First-principles data

Task: estimate the HSE06 result for Ca on Y's site in cubic Y2O3 (Ia-3) (on the Y site with 6 O neighbours at a mean 2.28 Å, net spin 2 μB at charge +1 and 1 μB at charge 0) (remark: the same atoms are lower as another defect; the host also self-traps holes; such energies were too low in their lab check).
Answer: E_opt (vertical), hole photoionization to the valence band from charge +1 1.57 eV

Task: estimate the r2SCAN result for an O atom (bonded to 3 In and 1 Ga; 2.94 Å from the defect) at an O vacancy (charge +2; the missing O was bonded to 3 In and 1 Ga; nearest metals In at 2.1 Å, Ga at 2.4 Å, In at 2.5 Å, In at 2.7 Å and Ga at 3.3 Å) in amorphous In-Ga mixed oxide with a molar In-to-Ga ratio of 3:1 (remark: not checked against measurements; a learned potential made the glass; without the cell's charged background, about 0.2 eV higher per unit of positive charge; with the core hole its sign may differ).
Answer: O 1s BE shift (initial state only) vs. mean O BE of the defect-free film 0.37 eV and O 1s BE shift (initial state only, same atom, defective minus pristine) 0.51 eV

Q: What does PBEsol give for a single Cu adatom on one layer of pseudomorphic Ru on W(110) (remark: not checked against measurements; a lower route may have been missed; the clean slab's structure differs between functionals; the added element's arrangement is assumed)?
A: The E_d (hopping, easiest direction) is 0.635 eV.

Task: estimate the HISS result for Ga on Si's site next to Sn on Si's site in diamond cubic Si (Fd-3m) (net spin 0 μB at charge +1 and 1 μB at charge 0) (remark: one charge would lose its carrier to a band; such values missed their lab check).
Answer: lattice relaxation energy in charge state +1, starting from the relaxed structure of charge state 0 0.09 eV, mean number of phonons emitted (Huang–Rhys factor) on relaxing in charge state +1 from the charge 0 geometry 5.4, energy of the effective phonon mode at charge +1, 1D configuration coordinate for the +1/0 transition 17 meV, lattice relaxation energy in charge state 0, starting from the relaxed structure of charge state +1 0.15 eV, mean number of phonons emitted (Huang–Rhys factor) on relaxing in charge state 0 from the charge +1 geometry 6.6 and energy of the effective phonon mode at charge 0, 1D configuration coordinate for the +1/0 transition 22 meV

Task: estimate the HSE06 ΔSCF on r2SCAN+rVV10 geometries result for a Co atom (in a molecule with no bond to the surface; bonded to 5 C and Co; one of 2 alike) of intact adsorbed dicobalt hexacarbonyl tert-butylacetylene on hydroxylated α-Al2O3(0001), with 15.3 bridging OH per nm² (coverage 0.73 per nm²) (remark: its lab check passed, but had no case like this; its calibration, in a metal, may not carry over; less sure for a transition metal in a compound).
Answer: Co 2p3/2 binding energy (referenced to the vacuum level of the adsorbate-free surface, calibrated to one measured line) 785.76 eV

Task: estimate the harmonic transition-state theory on RPBE//rev-vdW-DF2 result for the reaction Cu(acac)2* + H* → Cu(acac)* + Hacac* on Al/Cu-terminated η2-CuAl(001) (axes b < c < a) (Hacac: acetylacetone (enol), acac: acetylacetonate) (remark: the path's real top is probably higher; only an estimate, as no saddle converged).
Answer: lg(k_f/s⁻¹) at 200 °C, site-normalised, unit coverages -3.9, lg(k_f/s⁻¹) at 300 °C, site-normalised, unit coverages -1.0, lg(k_f/s⁻¹) at 400 °C, site-normalised, unit coverages 1.0 and log10 of the reverse rate coefficient in s⁻¹ per surface site at 300 °C, for unit coverages of the reacting species 0.1

Task: estimate the ωB97M-V/SMD//B3LYP-D4 result for Hf-N scission by OH⁻ at an oxidized Hf nitride surface (aqueous, cluster model HfF₃-NH₂) (3 additional explicit water molecules, 1 M etchant, hydrolysis) (remark: this method missed its lab check; the metal has fewer neighbors than in many solids, so may react far more easily than its film; the metal may hold too few waters; ωB97M-V's barriers on metals are below measured ones).
Answer: Gibbs free energy barrier at 25 °C (largest rise from the reactants or any preceding minimum) 49.4 kJ/mol and decadic logarithm of the Eyring–Polanyi rate per bond in s⁻¹ at 25 °C with etchant at 1 mol dm⁻³ 4.1

Q: What does r2SCAN+rVV10 give for the band of the Rh-O stretch of O bonded to Mo and Rh (one mode per cell) at the reacting site after the step MoO2Cl* → MoO2* + Cl* (earlier: MoO2Cl2 dissociates at its bond to Cl) on bare (111)-oriented Rh (cell covering 1.0 square nanometres) (remark: the product may have lower forms)?
A: The average interatomic distance in the bonds that stretch is 2.098 Å and the Cartesian IFC between the bonded atoms in the bond direction is 4.4 eV/Å².